Simulation summary

Calculations on the dissociative attachment process e + CHCl<sub>2</sub>Br → Br⁻ + CHCl<sub>2</sub> in the gas phase with CCSD(T)//ωB97X-D3(BJ) (remark: not checked against measurements) yield a thermochemical threshold energy at 0 K of -0.77 eV. With PBE0-D3(BJ)//ωB97X-D3(BJ), we obtain for dissociative electron ionisation of an isolated InH<sub>2</sub>F molecule into InH<sub>2</sub>⁺, atomic fluorine and 2 outgoing electrons (remark: not checked against measurements) a thermochemical threshold energy at 0 K of 11.64 eV. With ωB97X-D3(BJ), we obtain for gaseous PbF3⁺ (singlet, cation of: lead trifluoride) a zero-point energy of 0.141 eV. Calculations on the oxidation of the Si–Sn bond in the SiGeSn cluster model SiF<sub>3</sub>-SnH<sub>3</sub> by HO<sub>2</sub>⁻ in water (3 further explicit waters, etchant at 1 mol/L, multistep oxidation) with r2SCAN-D4/SMD//B3LYP-D4 (remark: this method missed its lab check) yield a Gibbs energy of the fourth intermediate relative to the separated reactants (with the bond broken and a new group on the center, 25 °C) of -60.5 kJ/mol, a Gibbs energy of the fifth transition state relative to the separated reactants (H transfer, 25 °C) of -52.9 kJ/mol, a Gibbs energy of the fifth intermediate relative to the separated reactants (with the bond broken and a new group on the center, 25 °C) of -61.4 kJ/mol, a Gibbs energy of the sixth transition state relative to the separated reactants (Si-Sn forms, 25 °C) of -33.4 kJ/mol, a Gibbs energy of the sixth intermediate relative to the separated reactants (adduct, 25 °C) of -50.7 kJ/mol and a Gibbs energy of the seventh transition state relative to the separated reactants (Si-O breaks, 25 °C) of -47.2 kJ/mol. Calculations on the reaction O-H* + Hf(NEtMe)4 → O-Hf(NEtMe)3* + HNEtMe (with further changes of bonds; Hf(NEtMe)4 = tetrakis(ethylmethylamido)hafnium) on OH-terminated amorphous SiO<sub>2</sub> (4.1 OH nm⁻²) (1.45 nm² cell) with rev-vdW-DF2//r2SCAN+rVV10 (remark: not checked against measurements; one patch of a glass that a learned potential made; other bonds change too; the slab has a lower form) yield a reaction energy (from the separated reactants to the adsorbed products) of -3.26 eV, a reaction energy (from the separated reactants to the separated products) of -2.00 eV and a desorption energy of the gaseous product of 1.27 eV. Calculations on an O atom (bonded to 3 In and 1 Zn; 2.92 Å from the defect) at an O vacancy (charge 0; the missing O was bonded to 2 In and 2 Zn; nearest metals Zn at 1.7 Å, In at 2.0 Å, Zn at 2.3 Å, In at 2.5 Å and In at 3.2 Å) in amorphous oxide with a metal composition of In:Ga:Zn = 3:1:2 with HSE06 on r2SCAN geometries (remark: such values missed their lab check; a learned potential made the glass; it may ionize in a larger cell) yield a quadrupole coupling C_Q of ¹⁷O of -2.26 MHz. Calculations on an In atom (bonded to 5 O; to 6 O without the defect; 3.02 Å from the defect) at interstitial H (charge -1; as H on metal; nearest metals In at 1.8 Å, In at 2.2 Å, Ga at 2.9 Å, In at 3.0 Å and Zn at 3.7 Å) in amorphous oxide with a metal composition of In:Ga:Zn = 3:1:1 with HSE06 on r2SCAN geometries (remark: such values missed their lab check, which had only other elements; a learned potential made the glass; usually not the lowest form at this charge; includes a lasting rearrangement of the glass) yield a quadrupole coupling C_Q of ¹¹⁵In of 220 MHz. Calculations on the (Sn<sub>Zn</sub> + V<sub>Zn</sub>) complex in wurtzite zinc oxide (charge +2, spin 1, about Cs symmetry, nucleus: Zn with 4 O at 1.94 to 2.01 Å, 2.01 Å from the atom with the most spin, mean of 2 alike) with DD-PBE0 on HSE06 geometries (remark: the isotropic part lacks core polarization) yield an isotropic ⁶⁷Zn hyperfine coupling a of -10.0 MHz and an axial ⁶⁷Zn hyperfine coupling b (A∥ = a + 2b) of -1.01 MHz. Calculations on bis(cyclopentadienyl)cobalt adsorbed on bare Cu(111) (0.88 nm² cell, gas at 10 Pa) with transition-state theory on rev-vdW-DF2//r2SCAN+rVV10 (remark: this method missed its lab check on desorption) yield a log10 of the equilibrium fractional coverage by the intact molecule, ignoring reactions (250 °C) of -3.6. Calculations on the reaction cyclo[C(CHCH)CHCHCHCH]* → cyclo[C(CHC)CHCHCHCH]* + H* on Ru(0001) with RPBE//rev-vdW-DF2 (remark: not checked against measurements) yield a reaction energy (each species adsorbed separately) of -0.21 eV. With ωB97M-V/C-PCM//B3LYP-D4 with no outer waters, we obtain for [Zn(H<sub>2</sub>O)<sub>6</sub>]²⁺ + C<sub>6</sub>H<sub>5</sub>O<sub>3</sub>⁻ = [Zn(C<sub>6</sub>H<sub>5</sub>O<sub>3</sub>)(H<sub>2</sub>O)<sub>4</sub>]⁺ + 2 H<sub>2</sub>O (aqueous) (ligand, in any protonation state: maltolate) (remark: the same calculation in ωB97M-V/SMD missed its lab check) a log10 of the binding constant at 25 °C of 19.8. With DFT-r2SCAN, we obtain for C diffusion along the Σ5 (001) twist grain boundary in fcc Rh (remark: this method missed its lab check) an energy of the substitutional C above the most stable state of C there of 1.04 eV and an energy of the interstitial C above the most stable state of C there of 0.00 eV. With HSE06 on r2SCAN geometries, we obtain for InP (F-43m) with Si replacing 3.12% of the In atoms (6.1×10²⁰ cm⁻³) (periodic array of neutral dopants, at the undoped r2SCAN+rVV10 lattice, no spin-orbit coupling) (remark: not checked against measurements) a shift of the valence band edge on doping (aligned at the host's cores) of -0.059 eV, a spectral weight kept by the valence band edge of 97 %, a share of the valence band edge on Si of 0.3 %, a shift of the conduction band edge on doping (aligned at the host's cores) of -0.157 eV, a spectral weight kept by the conduction band edge of 91 % and a share of the conduction band edge on Si of 2.9 %. Calculations on gaseous Si(CH2SiMe3)Cl3 (name: trichloro(trimethylsilylmethyl)silane) with binary-encounter-Bethe (BEB) theory on Hartree-Fock orbitals with an ωB97M-V threshold (remark: not checked against measurements) yield a total electron-impact ionization cross section at 100 eV of 24.5 Å², a total electron-impact ionization cross section at 200 eV of 19.0 Å², a total electron-impact ionization cross section at 500 eV of 11.0 Å² and a total electron-impact ionization cross section at 1000 eV of 6.58 Å². Calculations on the Al–Zr pair (neutral atoms, isolated) (lowest electronic state found) with scalar-relativistic r2SCAN yield a highest occupied orbital energy (0.5 Å apart) of -4.14 eV, a highest occupied orbital energy (0.6 Å apart) of -3.54 eV, a highest occupied orbital energy (0.7 Å apart) of -3.41 eV, a highest occupied orbital energy (0.8 Å apart) of -3.43 eV, a highest occupied orbital energy (0.9 Å apart) of -3.92 eV and a highest occupied orbital energy (1 Å apart) of -2.94 eV. Calculations on the gas-phase ligand exchange Rh(C2H4)2(acac) + AlH3 → RhH(C2H4)2 + AlH2(acac) (acac: acetylacetonate) with ωB97X-D3(BJ) yield a Rh-O distance (reacting bond in the first reactant) of 2.05 Å, a Rh-O Mayer bond order (reacting bond in the first reactant) of 0.72, a Hirshfeld charge on the Rh in the first reactant of 0.36 e, a Al-H distance (reacting bond in the second reactant) of 1.59 Å, a Al-H Mayer bond order (reacting bond in the second reactant) of 0.95 and a Hirshfeld charge on the Al in the second reactant of 0.49 e.